First-principles data

Compound & Space group & Case & Method & Result \\
\hline
ScTi$_2$VN$_2$ & Amm2 & - & r²SCAN & net moment 0.0 μB/atom \\
Sc$_7$B$_8$O$_3$ & R$\bar{3}$m & - & r²SCAN & bulk modulus 193 GPa \\
RhVO4 & Cmcm & - & r²SCAN+U & calculated band gap 0.8 eV \\
Rb$_4$K$_2$O & I4/mmm & - & r²SCAN & density 1.69 g/cm³; energy above competing phases 55 meV/atom; cohesive energy 1.52 eV/atom \\
Hg$_3$Te$_2$S & Imm2 & - & r²SCAN+rVV10 & bulk modulus 48 GPa \\
Ta2WCN2 & P3m1 & - & r²SCAN & density 15.16 g/cm³; energy above competing phases 80 meV/atom; cohesive energy 7.73 eV/atom; states at Fermi level 0.07 per eV per atom \\
Tl$_2$SiTe$_3$ & P2$_1$/c & temperature: 300 & r²SCAN+rVV10 & lattice thermal conductivity in its best direction at 300 K by the Boltzmann equation in r2SCAN 0.32 W/(m K); mean lattice thermal conductivity with one isotope of each element at 300 K by the Boltzmann equation in r2SCAN 0.28 W/(m K); share of the heat-carrying phonons' scattering that is by four-phonon collisions at 300 K by the Boltzmann equation in r2SCAN 15.0 %; free path beyond which half of the heat is carried at 300 K by the Boltzmann equation in r2SCAN 12.9 nm; lattice thermal conductivity along a at 300 K by the Boltzmann equation in r2SCAN 0.31 W/(m K); lattice thermal conductivity along b at 300 K by the Boltzmann equation in r2SCAN 0.24 W/(m K) \\
WMoO$_6$ & Pc & - & r²SCAN & volume 13 Å³/atom \\
CrF$_2$ (chromium(II) fluoride) & Pbca & - & Boltzmann equation in the hybrid HSE06 & share of the lattice thermal conductivity that is tunnelling between modes at 300 K by the Boltzmann equation in HSE06 7.85 %; mean width of the phonons, as a share of their frequency, in HSE06 at 300 K 2.8 % \\
CsSnCl3 & Pna21 & - & r²SCAN+rVV10 & energy of formation -1.7 eV/atom \\
Hf$_2$ON$_2$(01$\bar{1}$2) surface & P$\bar{3}$c1 & - & r²SCAN & surface energy 1.7 J/m2 \\
PdSi$_2$ & Fm$\bar{3}$m & - & r²SCAN & energy of formation -0.1 eV/atom \\